First-principles data

| Formula | System | Method | Remark | Electric quadrupole coupling constant C_Q of the O-17 nucleus [MHz] |
|---|---|---|---|---|
| amorphous InGaZnO₄ generated with a cooling rate of 270 K/ps | O atom (bonded to 1 In, 1 Ga and 2 Zn; 4.00 Å from the defect) at interstitial H (charge -1; as a hydroxyl; nearest metals Zn at 2.5 Å, Ga at 2.6 Å, Zn at 2.6 Å, Ga at 2.8 Å and In at 2.8 Å) | LAK on r2SCAN geometries | such values missed their lab check; a learned potential made the glass; it may ionize in a larger cell; metals trap two of the electrons, and in HSE06 such forms are almost never as stable as charge +1 | 2.36 |